Simulation summary

| Compound | Symmetry | System | Method | Remark | Result |
|---|---|---|---|---|---|
| polar orthorhombic (Pca21) Hf0.5Zr0.5O2 with Ge on 6.25% of the cation sites | - | (111) film at -1% biaxial strain, one quasi-random Hf15Zr15Ge2O64 cell, lowest unconstrained path found for polarization reversal in 32 formula units | r²SCAN+rVV10 | - | volume per cation site (at the transition state) 33.41 Å³; theoretical band gap (at the transition state) 4.63 eV |
| Ir | Fm-3m, #225 | O at a vacancy trap site, vacancies in equilibrium, under 1 bar of O2, if no compound forms | r²SCAN+rVV10 on rescaled r²SCAN geometries | not checked against measurements | log10 of the solubility in O atoms per host atom (100 °C) -29.8; log10 of the solubility in O atoms per host atom (400 °C) -18.3; log10 of the solubility in O atoms per host atom (800 °C) -12.9 |
| gas-phase reaction Rh(CH2CHCHCH2)Cp → Rh(CH2CHCHCH)Cp + H | - | - | ωB97M(2)//PBE0-D3(BJ) | not checked against measurements | reaction enthalpy at 298 K 413.6 kJ/mol |
| 4H-SiC | P63mc, #186 | point defect F_{C}, 4H polytype, hexagonal (h) C site, charge +1, F relaxed off the site, no free-carrier scattering, 1e20 defects/cm³, averaged over directions | PBEsol (partly with r²SCAN force constants) + T-matrix and Boltzmann transport | the same calculation in r2SCAN missed its lab check on dopants that give free carriers; the defect's scattering is probably a little low; from a small supercell, whose images affect the defect strongly; rough, as an atom is too loosely held to be harmonic | reduction of the lattice thermal conductivity at 300 K 68 %; added thermal resistivity at 300 K 5.0 m K/kW |
| monoclinic ZrO2 | - | point defect Te_{O}, in its lowest form at each charge | hybrid DFT (HSE06) | not checked against measurements | transition level above valence band (+2/0) 3.01 eV; pressure coefficient of the transition level's height above the valence band (+2/0) -18 meV/GPa; pressure coefficient of the transition level's depth below the conduction band (+2/0) 14 meV/GPa |
| In-Ga-Zn oxide (amorphous, 1:1:4 metal atomic ratio) | - | O atom (bonded to 2 In, 1 Ga and 1 Zn; 2.88 Å from the defect) at interstitial H (charge -1; as H on metal; nearest metals Zn at 1.7 Å, In at 1.9 Å, Zn at 2.5 Å, In at 2.9 Å and Zn at 3.2 Å) | DFT (r2SCAN) | such values missed their lab check; a learned potential made the glass; usually not the lowest form at this charge | quadrupole coupling C_Q of ¹⁷O -2.59 MHz; field-gradient asymmetry η 0.34 |
| decomposition of HN(CH3)2* into N(CH3)2* and H* over Si/Ti-terminated TiSi2(131) in the C54 phase (lattice constants ordered a < b < c) | - | - | rev-vdW-DF2 | not checked against measurements | reaction energy (each species adsorbed separately) 0.23 eV |
| Al(CH3)2F(a) → Al(CH3)F(a) + CH3(a) on the rhodium (111) surface | - | - | RPBE//rev-vdW-DF2 | - | activation barrier from the adsorbed reactant 0.06 eV; energy of the transition state relative to the gas-phase reactant -0.65 eV |